First-principles data

Compound, Space group, Case, Theory, Volume per atom [Å³/atom]
Ta2V3W, R-3m, -, HSE06, 15.4
Ag6SeO6, R-3, +1% biaxial strain in the (11-20) plane, HSE06, 14.3